Calculated properties

Within DFT-r2SCAN, Sr3PbHf4Ge4O20 (C2) is found to have a net magnetic moment μ of 0.00 μ_B/atom.
Mn2Co4InSn (R-3m) was studied in DFT-r2SCAN, where its bulk modulus B0 equals 148 GPa.
GeIn₄Te₅ (I4/m) was studied in r²SCAN+rVV10, where its V/N equals 28.9 Å^3/atom.
InOTi₂ (P6₃/mmc) (spin-orbit: if heavy) was studied in isotropic Eliashberg theory in r²SCAN, where its isotropic Eliashberg Tc equals 14.0 K.
O₂SbTl (Pbcm) (gap: G0W0, wavelength: 248, period: 100, width: 30, height: 150) was studied in Meep, on r²SCAN with the gap of G0W0@r²SCAN, where its WGP extinction ratio at 248 nm equals 24.6 dB and its wire-grid transmission for the passed polarisation at 248 nm equals 40 %.
Be2GeSiN4 (Pmn21) (temperature: 300) was studied in DFT-HSE06, where its κL,c (300 K, BTE, HSE06) equals 87.31 W m-1 K-1.
Within isotropic Eliashberg theory in r²SCAN, ordered Hf₀.₅Zr₀.₅N (P4/mmm) is found to have an isotropic Eliashberg Tc of 12.9 K.
Within DFT-r2SCAN, Gd3LuGe4O14 (R-3m) is found to have a minimum optical phonon frequency at q = 0 of 42 1/cm.